Calculated properties

| Crystal | Symmetry | Functional | Remark | Result |
|---|---|---|---|---|
| ordered K$_{2}$Ge$_{0.5}$Si$_{0.5}$Se$_{3}$ | P1 | r2SCAN+rVV10 | - | density of states effective mass for electrons 1.9 m_e; effective DOS N$_{c}$ (T = 300 K) 6.3e+19 per cm³; CB1–CB2 separation 0.79 eV; hole effective mass 3.5 m_e; valence-band density-of-states effective mass 6.3 m_e; effective density of states in the valence band at 300 K 4e+20 per cm³ |
| V$_{2}$NiPd$_{3}$ | Pmm2 | r2SCAN meta-GGA | - | volume per atom 13.7 Å^3/atom |
| FeCo2Ni | Cmme | r2SCAN meta-GGA | - | bandwidth of hyperbolic dispersion 0.00 eV; average interband contribution to Im(ε) in the 800–2500 nm range 31 |
| Na$_{5}$Er$_{4}$Si$_{4}$O$_{16}$F | I$\bar{4}$ | r2SCAN meta-GGA | 4f levels left out | band gap pressure coefficient 59.4 meV/GPa; calculated volume deformation potential of the band gap a$_{V}$ -7.33 eV; calculated direct-gap volume deformation potential a$_{V}$ -7.67 eV; bulk modulus −V(∂P/∂V) 123 GPa |
| ScGa$_{6}$ | P4/nbm | r2SCAN meta-GGA | - | average Bader volume of Sc 13.1 Å³; average Bader volume of Ga 18.8 Å³ |
| CsOsO$_{3}$N (cesium osmiamate) | Pnma | r2SCAN meta-GGA | - | E$_{f}$ -1.08 eV atom⁻¹ |
| Ni$_{6}$IrCu$_{2}$ | C2/m | r2SCAN meta-GGA | - | on-site magnetic moment m_Ir 0.32 μ_B; on-site magnetic moment m_Cu 0.04 μ_B |
| MnGaMoO6 | P42nm | r2SCAN+U | - | absolute difference between majority- and minority-spin VBM energies 0.73 eV; absolute difference between majority- and minority-spin CBM energies 0.72 eV |